Calculated properties

SnMoS4 (I-4) was studied in evGW0@PBEsol (remark: doubtful), where its calculated bandgap energy equals 0.7 eV.

In4PAs2Sb (I-4) was studied in PBEsol, where its formation energy per atom equals -0.1 eV/atom.